Calculations on B2 AlFe (110) (6.0 Å thick layer) with GGA-PBE (remark: doubtful: it includes the strain energy of another functional's geometry) yield a surface energy per unit area of 2.1 J/m².
With MACE-MPA-0 (machine-learned potential), we obtain for the (001) surface of W2MoSi6 (space group C222) (13.2 Å film) a surface energy per unit area of 1.8 J/m².
Calculations on hexagonal PdNiSi (10-10) (space group P-62m, No. 189) (21.2 Å thick layer) with GGA-PBE yield a surface energy per unit area of 1.7 J/m².
Calculations on tetragonal LiCoAs (001) (space group P4/nmm, No. 129) (18.2 Å thick layer) with DFT-LDA (remark: doubtful: it includes the strain energy of another functional's geometry) yield a surface energy per unit area of 0.5 J/m².
With SevenNet-l3i5+D3(BJ) (machine-learned potential), we obtain for orthorhombic HfO2 (001) (space group Pbca, No. 61) (5.0 Å thick layer) a surface energy per unit area of 1.8 J/m².
Calculations on trigonal Ag2GaAlO4 (11-20) (space group P-3m1, No. 164) (4.5 Å thick layer) with GGA-PBE yield a surface energy per unit area of 1.0 J/m².
With AM05, we obtain for orthorhombic W2CoNi (110) (space group Pmmm, No. 47) (6.4 Å thick layer) (remark: doubtful: it includes the strain energy of another functional's geometry) a surface energy per unit area of 3.2 J/m².
With PET-OMat-S+D3(BJ) (machine-learned potential), we obtain for the (100) surface of KMgAs (space group P4/nmm) (4.6 Å film) a surface energy per unit area of 0.6 J/m².
With DFT-LDA, we obtain for hexagonal ZnS (10-10) (9.8 Å thick layer) (remark: doubtful: it includes the strain energy of another functional's geometry) a surface energy per unit area of 0.7 J/m².
With MACE-MPA-0+D3(BJ) (machine-learned potential), we obtain for half-Heusler TiNiSn (110) (space group F-43m, No. 216) (10.4 Å thick layer) a surface energy per unit area of 2.1 J/m².
Calculations on the (110) surface of Mn2NiAg (space group P4/mmm) (8.1 Å film) with MACE-MPA-0 (machine-learned potential) yield a surface energy per unit area of 1.4 J/m².
With GGA-PBE, we obtain for rutile-type CrO2 (100) (4.4 Å thick layer) (remark: doubtful: it includes the strain energy of another functional's geometry) a surface energy per unit area of 1.0 J/m².
Calculations on tetragonal CeRu2Si2 (100) (space group I4/mmm, No. 139) (6.2 Å thick layer) with PET-OMat-S (machine-learned potential) yield a surface energy per unit area of 2.0 J/m².
With MACE-MPA-0 (machine-learned potential), we obtain for the (110) surface of Co2Pd (space group I4/mmm) (9.4 Å film) a surface energy per unit area of 1.8 J/m².
With GGA-PBEsol, we obtain for corundum-type In2O3 (0001) (4.9 Å thick layer) a surface energy per unit area of 1.3 J/m².
Calculations on orthorhombic Ta3CN2 (010) (space group Amm2, No. 38) (18.5 Å thick layer) with DFT-LDA (remark: doubtful: it includes the strain energy of another functional's geometry) yield a surface energy per unit area of 3.7 J/m².